Computed values

We ran Hartree-Fock on NaAg3ZrS4 in P-43m and found that its mean atomic volume is 32.0 A^3/atom.
When HgAlSCl in P3m1 is calculated with HSE06, the mean atomic volume is 29.9 A^3/atom.
We ran HSE06 on Lu3ScC2F4 in Cm and found that its mean atomic volume is 13.6 A^3/atom.
When Ba4RhP in P-1 is calculated with PET-OMat-S (machine-learned potential), the mean atomic volume is 49.3 A^3/atom.
We ran PET-OMat-S (machine-learned potential) on BaFeCoP2 in I-4m2 and found that its mean atomic volume is 18.0 A^3/atom.
When Ge2TeSe2S4 in C2/m is calculated with r2SCAN+rVV10, the mean atomic volume is 22.6 A^3/atom.
When Ta5Nb2Co6 in R-3m is calculated with PBEsol, the mean atomic volume is 13.9 A^3/atom.
We ran PBEsol on NH4At in P-43m and found that its mean atomic volume is 13.7 A^3/atom.